{"formula": "ReRh", "sg": "Pnma", "xc": "r2SCAN, from the Fermi surface", "mean plasma frequency [eV]": 5.19}
{"formula": "Cr3SnC6SbTe2", "sg": "P3m1", "xc": "r2SCAN, from the Fermi surface", "mean plasma frequency [eV]": 2.92}
{"formula": "B2 AlIr", "sg": "Pm-3m, cubic", "xc": "r2SCAN, from the Fermi surface", "mean plasma frequency [eV]": 4.38}
{"formula": "Re-Ir compound ReIr2", "sg": "Cmcm, orthorhombic", "xc": "r2SCAN, from the Fermi surface", "mean plasma frequency [eV]": 5.84}
{"formula": "Ta-V-Ru compound TaV3Ru6", "sg": "P2_1/m, monoclinic", "xc": "r2SCAN, from the Fermi surface", "mean plasma frequency [eV]": 2.62}
{"formula": "CsCl-type RuSi", "sg": "Pm-3m, cubic", "xc": "r2SCAN, from the Fermi surface", "mean plasma frequency [eV]": 5.69}
{"formula": "NbFeAl", "sg": "Imma", "xc": "r2SCAN, from the Fermi surface", "mean plasma frequency [eV]": 2.02}
{"formula": "Mn-Co compound MnCo", "sg": "Pm-3m, cubic", "xc": "r2SCAN, from the Fermi surface", "mean plasma frequency [eV]": 5.40}